First-principles data

Within HSE, wurtzite ZnO with Be on 8.33% of the cation sites (stress-free, one quasi-random Zn44Be4O48 cell, single domain) (remark: the same calculation in r2SCAN+rVV10 missed its lab check) is found to have a d33 of 8.9 pm/V, a d31 of -4.3 pm/V, a d15 of -8.9 pm/V and a clamped-film piezoelectric coefficient d33,f along c of 4.88 pm/V.

Within HSE, Ce-doped polar orthorhombic HfO2 (Pca2₁) with Ce on 6.25% of cation sites (zero external stress, one Hf30Ce2O64 SQS supercell, one domain, index 1 for the long axis and 3 for the polar axis, pointing along P relative to fluorite) (remark: not checked against measurements) is found to have a d33 of -1.8 pm/V, a d31 of -3.9 pm/V, a d32 of -1.5 pm/V, a d15 of -3.4 pm/V, a d24 of 5.6 pm/V and a clamped-film piezoelectric coefficient d33,f along c of -3.36 pm/V.

wurtzite AlN with 25% Mg and 8.33% Mo on the cation sublattice (fully relaxed, single Al32Mg12Mo4N48 SQS, single domain) was studied in HSE (remark: the same calculation in r2SCAN+rVV10 missed its lab check), where its d33 equals 10.0 pm/V, its d31 equals -3.7 pm/V, its d15 equals -2.7 pm/V and its clamped-film piezoelectric coefficient d33,f along c equals 7.02 pm/V.

ferroelectric Pca21-phase Hf0.25Zr0.75O2 with uncompensated V_O (1.56% of O sites) (zero external stress, one Zr24Hf8O63 SQS supercell, one domain, index 1 for the long axis and 3 for the polar axis, pointing along P relative to fluorite) was studied in GGA-PBEsol (remark: not checked against measurements), where its d33 equals -3.3 pm/V, its d31 equals -1.8 pm/V, its d32 equals -2.7 pm/V, its d15 equals -2.6 pm/V, its d24 equals 8.9 pm/V and its clamped-film piezoelectric coefficient d33,f along c equals -4.78 pm/V.

wurtzite Ga0.75Sc0.25N doped with 16.7% Y on the cation sites (fully relaxed, single Ga28Sc12Y8N48 SQS, single domain) was studied in GGA-PBEsol (remark: the same calculation in r2SCAN+rVV10 missed its lab check), where its d33 equals 27.3 pm/V, its d31 equals -10.4 pm/V, its d15 equals -4.1 pm/V and its clamped-film piezoelectric coefficient d33,f along c equals 13.39 pm/V.

Within r2SCAN+rVV10, polar orthorhombic (Pca21) ZrO2 with Y on 3.12% of the cation sites and F on 1.56% of the anion sites (stress-free, one quasi-random Zr31YO63F cell, single domain, axis 1 the long one and 3 along the polarization as counted from fluorite) (remark: not checked against measurements) is found to have a d33 of -2.6 pm/V, a d31 of -2.4 pm/V, a d32 of -3.1 pm/V, a d15 of -2.9 pm/V, a d24 of 8.3 pm/V and a clamped-film piezoelectric coefficient d33,f along c of -4.35 pm/V.

polar orthorhombic (Pca21) HfO2 with Y on 12.5% of the cation sites, Si on 6.25% of the cation sites and compensating vacancies on 3.12% of the O sites (stress-free, one quasi-random Hf26Y4Si2O62 cell, single domain, axis 1 the long one and 3 along the polarization as counted from fluorite) was studied in r²SCAN (remark: not checked against measurements; the polar phase is strongly distorted; functionals disagree widely), where its d33 equals -5.1 pm/V and its clamped-film piezoelectric coefficient d33,f along c equals -7.99 pm/V.

Within HSE, polar orthorhombic (Pca21) HfO2 with Al on 12.5% of the cation sites and F on 6.25% of the anion sites (stress-free, one quasi-random Hf28Al4O60F4 cell, single domain, axis 1 the long one and 3 along the polarization as counted from fluorite) (remark: not checked against measurements; a more distorted form of the stress-free polar phase is lower; uncertain, as one strain is very soft) is found to have a d33 of -5.5 pm/V, a d31 of -20.8 pm/V, a d32 of 0.8 pm/V, a d15 of -24.7 pm/V and a d24 of 1.9 pm/V.

polar Pca2₁ HfO2 containing La on 18.8% of cation sites together with compensating O-site vacancies on 4.69% of O sites (zero external stress, one Hf26La6O61 SQS supercell, one domain, index 1 for the long axis and 3 for the polar axis, pointing along P relative to fluorite) was studied in r²SCAN (remark: not checked against measurements; the polar phase is strongly distorted), where its d33 equals -1.4 pm/V, its d31 equals -3.0 pm/V, its d32 equals -0.9 pm/V, its d15 equals 0.8 pm/V, its d24 equals 4.6 pm/V and its clamped-film piezoelectric coefficient d33,f along c equals -2.65 pm/V.

Within LDA, wurtzite Zn0.67Mg0.33O doped with 4.17% Sr on the cation sites (fully relaxed, single Zn30Mg16Sr2O48 SQS, single domain) (remark: the same calculation in r2SCAN+rVV10 missed its lab check) is found to have a d33 of 17.7 pm/V, a d31 of -8.0 pm/V, a d15 of -12.3 pm/V and a clamped-film piezoelectric coefficient d33,f along c of 8.19 pm/V.

Within GGA-PBEsol, polar orthorhombic (Pca21) ZrO2 with Al on 12.5% of the cation sites and Nb on 12.5% of the cation sites (stress-free, one quasi-random Zr24Al4Nb4O64 cell, single domain, axis 1 the long one and 3 along the polarization as counted from fluorite) (remark: not checked against measurements; uncertain, as one strain is very soft) is found to have a d33 of -3.0 pm/V, a d31 of -10.8 pm/V, a d32 of -2.3 pm/V, a d15 of -11.0 pm/V and a d24 of 10.0 pm/V.

wurtzite-type AlN doped with zinc on 2.08% of the cation sites and oxygen on 2.08% of the anion sites (fully relaxed, single Al47ZnN47O SQS, single domain) was studied in r2SCAN+rVV10 (remark: this method missed its lab check), where its d33 equals 5.1 pm/V, its d31 equals -2.1 pm/V, its d15 equals -2.6 pm/V and its clamped-film piezoelectric coefficient d33,f along c equals 3.93 pm/V.

Within LDA, polar orthorhombic HfO2 (space group Pca2_1) with 12.5% of the cations replaced by La and 12.5% by Ta (zero external stress, one Hf24La4Ta4O64 SQS supercell, one domain, index 1 for the long axis and 3 for the polar axis, pointing along P relative to fluorite) (remark: not checked against measurements; uncertain, as one strain is very soft) is found to have a d33 of -6.2 pm/V, a d31 of -2.7 pm/V, a d32 of 0.0 pm/V, a d15 of -2.4 pm/V and a d24 of 10.3 pm/V.

wurtzite GaN with 4.17% Li and 4.17% P on the cation sublattice (fully relaxed, single Ga44Li2P2N48 SQS, single domain) was studied in HSE (remark: the same calculation in r2SCAN+rVV10 missed its lab check), where its d33 equals 2.6 pm/V, its d31 equals -1.4 pm/V, its d15 equals -2.9 pm/V and its clamped-film piezoelectric coefficient d33,f along c equals 1.94 pm/V.

polar Pca2₁ Hf0.5Zr0.5O2 containing Y on 6.25% of cation sites together with compensating O-site vacancies on 1.56% of O sites (zero external stress, one Hf15Zr15Y2O63 SQS supercell, one domain, index 1 for the long axis and 3 for the polar axis, pointing along P relative to fluorite) was studied in r2SCAN+rVV10 (remark: not checked against measurements), where its d33 equals -2.4 pm/V, its d31 equals -1.6 pm/V, its d32 equals -2.7 pm/V, its d15 equals -2.2 pm/V, its d24 equals 7.5 pm/V and its clamped-film piezoelectric coefficient d33,f along c equals -3.80 pm/V.

Within r2SCAN+rVV10, polar Pca2₁ ZrO2 containing Nd on 12.5% of cation sites together with compensating O-site vacancies on 3.12% of O sites (zero external stress, one Zr28Nd4O62 SQS supercell, one domain, index 1 for the long axis and 3 for the polar axis, pointing along P relative to fluorite) (remark: not checked against measurements; the polar phase is strongly distorted) is found to have a d33 of 0.4 pm/V, a d31 of 1.2 pm/V, a d32 of -2.0 pm/V, a d15 of 4.2 pm/V, a d24 of 13.0 pm/V and a clamped-film piezoelectric coefficient d33,f along c of 0.03 pm/V.

Zr-doped polar orthorhombic HfO2 (Pca2₁) with Zr on 50% of cation sites (zero external stress, one Hf16Zr16O64 SQS supercell, one domain, index 1 for the long axis and 3 for the polar axis, pointing along P relative to fluorite) was studied in r²SCAN (remark: not checked against measurements), where its d33 equals -1.7 pm/V, its d31 equals -3.6 pm/V, its d32 equals -2.3 pm/V, its d15 equals -3.3 pm/V, its d24 equals 7.4 pm/V and its clamped-film piezoelectric coefficient d33,f along c equals -3.48 pm/V.

wurtzite AlN with Mg on 6.25% of the cation sites and compensating vacancies on 2.08% of the N sites (stress-free, one quasi-random Al45Mg3N47 cell, single domain) was studied in HSE (remark: the same calculation in r2SCAN+rVV10 missed its lab check), where its d33 equals 6.4 pm/V, its d31 equals -2.5 pm/V, its d15 equals -3.0 pm/V and its clamped-film piezoelectric coefficient d33,f along c equals 4.82 pm/V.

Pca2_1 HfO2:(Gd,Ce) with 12.5% Gd and 6.25% Ce on the cation sublattice and 3.12% charge-compensating V_O on the O sublattice (zero external stress, one Hf26Gd4Ce2O62 SQS supercell, one domain, index 1 for the long axis and 3 for the polar axis, pointing along P relative to fluorite) was studied in r²SCAN (remark: not checked against measurements; the polar phase is strongly distorted), where its d33 equals -0.7 pm/V, its d31 equals -0.6 pm/V, its d32 equals -1.1 pm/V, its d15 equals 3.1 pm/V, its d24 equals 7.7 pm/V and its clamped-film piezoelectric coefficient d33,f along c equals -1.21 pm/V.

wurtzite Ga0.75Sc0.25N doped with 4.17% La on the cation sites (fully relaxed, single Ga34Sc12La2N48 SQS, single domain) was studied in GGA-PBEsol (remark: the same calculation in r2SCAN+rVV10 missed its lab check), where its d33 equals 11.5 pm/V, its d31 equals -4.6 pm/V, its d15 equals -4.7 pm/V and its clamped-film piezoelectric coefficient d33,f along c equals 7.04 pm/V.

wurtzite BeO doped with 41.7% Mg on the cation sites (fully relaxed, single Be28Mg20O48 SQS, single domain) was studied in r2SCAN+rVV10 (remark: not checked against measurements; uncertain, as one strain is very soft), where its d33 equals 16.7 pm/V, its d31 equals -7.0 pm/V and its d15 equals -2.1 pm/V.

Al-substituted wurtzite Zn0.67Mg0.33O (cation-site fraction 12.5%) with compensating cation vacancies (cation-site fraction 6.25%) (fully relaxed, single Zn23Mg16Al6O48 SQS, single domain) was studied in r²SCAN (remark: the same calculation in r2SCAN+rVV10 missed its lab check), where its d33 equals 18.4 pm/V, its d31 equals -7.6 pm/V, its d15 equals -9.4 pm/V and its clamped-film piezoelectric coefficient d33,f along c equals 9.82 pm/V.

Within HSE, wurtzite AlN with 8.33% Sr and 8.33% Ge on the cation sublattice (fully relaxed, single Al40Sr4Ge4N48 SQS, single domain) (remark: the same calculation in r2SCAN+rVV10 missed its lab check) is found to have a d33 of 5.5 pm/V, a d31 of -2.3 pm/V, a d15 of -4.0 pm/V and a clamped-film piezoelectric coefficient d33,f along c of 4.00 pm/V.

Within r²SCAN, wurtzite AlN with Mg on 18.8% of the cation sites and compensating vacancies on 6.25% of the N sites (fully relaxed, single Al39Mg9N45 SQS, single domain) (remark: the same calculation in r2SCAN+rVV10 missed its lab check) is found to have a d33 of 10.5 pm/V, a d31 of -3.7 pm/V, a d15 of -3.2 pm/V and a clamped-film piezoelectric coefficient d33,f along c of 7.50 pm/V.

Within LDA, polar Pca2₁ Hf0.5Zr0.5O2 containing Ga on 12.5% of cation sites together with compensating O-site vacancies on 3.12% of O sites (zero external stress, one Hf14Zr14Ga4O62 SQS supercell, one domain, index 1 for the long axis and 3 for the polar axis, pointing along P relative to fluorite) (remark: not checked against measurements) is found to have a d33 of -2.7 pm/V, a d31 of -0.5 pm/V, a d32 of -3.9 pm/V, a d15 of -1.0 pm/V, a d24 of 11.6 pm/V and a clamped-film piezoelectric coefficient d33,f along c of -4.24 pm/V.

Within HSE, wurtzite AlN with 25% Be and 25% Ge on the cation sublattice (fully relaxed, single Al24Be12Ge12N48 SQS, single domain) (remark: the same calculation in r2SCAN+rVV10 missed its lab check) is found to have a d33 of 3.1 pm/V, a d31 of -1.2 pm/V, a d15 of -1.6 pm/V and a clamped-film piezoelectric coefficient d33,f along c of 2.46 pm/V.

wurtzite Al0.75Sc0.25N with Mg on 2.08% of the cation sites and Si on 2.08% of the cation sites (stress-free, one quasi-random Al34Sc12SiMgN48 cell, single domain) was studied in r2SCAN+rVV10 (remark: this method missed its lab check), where its d33 equals 14.0 pm/V, its d31 equals -5.2 pm/V, its d15 equals -2.7 pm/V and its clamped-film piezoelectric coefficient d33,f along c equals 8.64 pm/V.

polar Pca2₁ HfO2 containing Sm on 12.5% of cation sites together with compensating O-site vacancies on 3.12% of O sites (zero external stress, one Hf28Sm4O62 SQS supercell, one domain, index 1 for the long axis and 3 for the polar axis, pointing along P relative to fluorite) was studied in r²SCAN (remark: not checked against measurements), where its d33 equals -1.1 pm/V, its d31 equals -1.0 pm/V, its d32 equals -2.3 pm/V, its d15 equals 0.6 pm/V, its d24 equals 7.9 pm/V and its clamped-film piezoelectric coefficient d33,f along c equals -2.20 pm/V.

polar orthorhombic HfO2 (space group Pca2_1) with 12.5% of the cations replaced by Lu and 12.5% by Nb (zero external stress, one Hf24Lu4Nb4O64 SQS supercell, one domain, index 1 for the long axis and 3 for the polar axis, pointing along P relative to fluorite) was studied in GGA-PBEsol (remark: not checked against measurements), where its d33 equals -2.0 pm/V, its d31 equals -3.9 pm/V, its d32 equals -2.0 pm/V, its d15 equals -3.4 pm/V, its d24 equals 9.1 pm/V and its clamped-film piezoelectric coefficient d33,f along c equals -3.79 pm/V.

wurtzite-type AlN doped with magnesium on 8.33% of the cation sites and oxygen on 8.33% of the anion sites (fully relaxed, single Al44Mg4N44O4 SQS, single domain) was studied in LDA (remark: the same calculation in r2SCAN+rVV10 missed its lab check), where its d33 equals 7.2 pm/V, its d31 equals -3.0 pm/V, its d15 equals -3.5 pm/V and its clamped-film piezoelectric coefficient d33,f along c equals 5.19 pm/V.

wurtzite Al0.83Sc0.17N doped with 2.08% In on the cation sites (fully relaxed, single Al39Sc8InN48 SQS, single domain) was studied in r2SCAN+rVV10 (remark: this method missed its lab check), where its d33 equals 9.9 pm/V, its d31 equals -3.9 pm/V, its d15 equals -2.9 pm/V and its clamped-film piezoelectric coefficient d33,f along c equals 6.54 pm/V.

Within r2SCAN+rVV10, polar orthorhombic (Pca21) ZrO2 with Ca on 3.12% of the cation sites, compensating vacancies on 1.56% of the O sites and uncompensated vacancies on 3.12% of the O sites (stress-free, one quasi-random Zr31CaO61 cell, single domain, axis 1 the long one and 3 along the polarization as counted from fluorite) (remark: not checked against measurements) is found to have a d33 of -4.0 pm/V, a d31 of -0.4 pm/V, a d32 of -3.3 pm/V, a d15 of -1.6 pm/V, a d24 of 8.7 pm/V and a clamped-film piezoelectric coefficient d33,f along c of -5.29 pm/V.